Calculated properties

Compound	Symmetry	Case	Method	Result
Zr2CoNiPb2	P-4m2	-	hybrid DFT (HSE06)	density of states N(E) averaged over approximately EF ± 0.2 eV 0.152 states/eV per atom; spin polarization near EF -33.77 %; maximum local spin moment 1.328 μ_B
D019 Ti3In	P63/mmc	-0.5% biaxial strain in the (0001) plane	DFT (PBEsol)	density of states N(E) averaged over approximately EF ± 0.2 eV 0.994 states/eV per atom; total energy per atom referenced to zero strain 1.158 meV/atom; mean in-plane normal stress in the tension-positive convention -1.212 GPa
ZrTi2C3	Immm	+3.6% shear strain between [100] and [001]	DFT (r2SCAN)	density of states N(E) averaged over approximately EF ± 0.2 eV 0.132 states/eV per atom; total energy per atom referenced to zero strain 8.421 meV/atom; τ_shear 6.738 GPa
MnIrCoGe	F-43m	-	DFT (PBEsol)	density of states N(E) averaged over approximately EF ± 0.2 eV 0.270 states/eV per atom; average electron speed at the Fermi level 5.649 10⁵ m/s; spin polarization near EF 97.14 %; Hill-averaged shear modulus GH 74.14 GPa; Young's modulus (Voigt–Reuss–Hill average) 201.3 GPa; stiffness matrix element C11 290.4 GPa
HfFePd6	P4/mmm	-2.4% biaxial strain in the (001) plane	vdW-DF-cx	density of states N(E) averaged over approximately EF ± 0.2 eV 0.437 states/eV per atom; spin polarization near EF -18.97 %; maximum local spin moment 3.285 μ_B
Sn4C3O	R-3m	-	DFT (r2SCAN)	density of states N(E) averaged over approximately EF ± 0.2 eV 0.220 states/eV per atom
hexagonal Ta2N	P-31m	+1.5% biaxial strain in the (0001) plane	DFT (r2SCAN)	density of states N(E) averaged over approximately EF ± 0.2 eV 0.331 states/eV per atom; total energy per atom referenced to zero strain 9.258 meV/atom; mean in-plane normal stress in the tension-positive convention 7.439 GPa
Ti4IrNi3	R-3m	-1.6% biaxial strain in the (0001) plane	SOGGA	density of states N(E) averaged over approximately EF ± 0.2 eV 1.151 states/eV per atom; total energy per atom referenced to zero strain 6.452 meV/atom; mean in-plane normal stress in the tension-positive convention -4.685 GPa
BaSbAs2	C2/m	+4.5% shear strain between [010] and [100]	hybrid DFT (HSE06)	density of states N(E) averaged over approximately EF ± 0.2 eV 0.021 states/eV per atom
Sc2Ni2Zn	Immm	-0.75% biaxial strain in the (010) plane	DFT (PBEsol)	density of states N(E) averaged over approximately EF ± 0.2 eV 0.643 states/eV per atom; total energy per atom referenced to zero strain 1.204 meV/atom; mean in-plane normal stress in the tension-positive convention -1.493 GPa
NbCrN	P4/nmm	-	DFT (LDA)	density of states N(E) averaged over approximately EF ± 0.2 eV 0.377 states/eV per atom
YHf2Al4	I4/mmm	-1.6% biaxial strain in the (001) plane	hybrid DFT (HSE06)	density of states N(E) averaged over approximately EF ± 0.2 eV 0.545 states/eV per atom